Computed values

| Compound | Space group | Case | Functional | Remark | m_e* [mₑ] |
|---|---|---|---|---|---|
| rhombohedral C4Cl3CoO4Si | R3 | +0.75% axial strain in the [11-20] direction | r²SCAN+D3(BJ) | - | 6.71 |
| monoclinic ordered Cs2Se0.25S0.25Te0.5 | P2/m | with the lattice vectors of Rb8SeSTe2 | DFT-HSE06 | - | 0.33 |
| monoclinic Sn2MgCl6 | C2/m | - | DFT-HSE06 | - | 0.61 |
| cubic C4H6AuF6N2P | Pa-3 | -1% axial strain in the [110] direction | rVV10 | - | 1.76 |
| vacancy-ordered double perovskite Rb2SeBr6 | Fm-3m | -2.4% axial strain in the [111] direction | LAK | doubtful | 0.40 |
| CsS3I | R3m | - | DFT-PBEsol | doubtful | 1.49 |
| tetragonal K2GeI4 | I4/mmm | - | DFT-r2SCAN | - | 0.14 |
| rhombohedral CrSiSe3 | R-3 | - | r²SCAN+rVV10 | - | 0.51 |
| hexagonal Be3N2 | - | under biaxial strain of -1.5% in the (0001) plane | DFT-HSE06 | - | 0.34 |
| ilmenite SnZnO3 | - | -1% axial strain in the [0001] direction | DFT (LDA) | - | 0.18 |
| BeCN2 | I-42d | - | GLLB-SC | doubtful: the differences between the cells may be largely numerical noise or rounding | 0.97 |
| C14H12O8S4 | P-1 | +1.2% uniaxial strain along [100] | DFT (LDA) | - | 3.20 |